Computed values

SrP2O6 in P21/c was studied in r2SCAN, where its frequency of the most intense Raman mode equals 695 1/cm, its percentage share of the strongest Raman line in the spectrum's area equals 24, its differential Raman cross section per unit volume of the strongest line equals 37 ×10⁻⁹ per cm per sr, its total Raman scattering efficiency equals 160 ×10⁻⁹ per cm per sr and its orientationally averaged clamped-ion permittivity equals 2.45.